DFT results

Compound; Space group; Case; Theory; Remark; Result
CuSnO3; R-3; -; MACE-MPA-0 (machine-learned potential); without LO-TO splitting; highest optical phonon frequency at Γ 523 cm-1
NaHZnSiO₄; P2₁2₁2₁; (100)-plane biaxial strain: +2.25%; GGA-PBEsol; -; "a-axis lattice constant 5.085 Å; lattice parameter b 7.831 Å; lattice parameter c 9.545 Å; density ρ 3.171 g/cm³; mean NN distance 1.612 Å; min. Na–1NN distance 2.448 Å"
KLaHf₂O₆; Pmm2; -; GW (G0W0 from PBE); -; calculated minimum vertical band gap 5.596 eV
ZrHf₂TaSi₈; C222; -; PET-OMat-S (machine-learned potential); without LO-TO splitting; highest optical phonon frequency at Γ 377 cm-1
Zr₄ZnGeC₂; P6̄m2; -; GGA-PBEsol; -; formation energy -0.73 eV/atom
Sm2Fe2In; P4/mbm; -; GGA-PBE; -; "a-axis lattice constant 7.253 Å; lattice parameter c 4.145 Å"
ordered In₀.₅Ga₀.₅Se; R3m; external pressure of 6 GPa; LDA; without LO-TO splitting; highest optical phonon frequency at Γ 294 cm-1
ordered W₀.₅Mo₀.₅S₂; P6̄m2; uniaxially strained by +1.2% along [112̄0]; GFN1-xTB (tight binding); -; "strain energy per atom 1.248 meV per atom; uniaxial stress (tension positive) 1.906 GPa"